Q: What does r2SCAN+rVV10 give for a surface Hf atom (bonded to 5 F and 3 O, and to N of the adsorbate; 1.6 Å below the adsorbate-free surface's top heavy atom) beside intact adsorbed N2H4 on fluorinated monoclinic HfO2(-111), with 18.3 F per nm² (coverage 0.76 per nm²) (remark: the surface is metastable, as it has a lower form; a bond of the surface opens)?
A: The shortest Hf-F bond distance is 1.91 angstrom, the maximum Hf–F bond length is 2.46 angstrom, the shortest Hf-O bond distance is 2.04 angstrom, the maximum Hf–O bond length is 2.32 angstrom and the r(Hf_surf–N_ads) is 2.57 angstrom.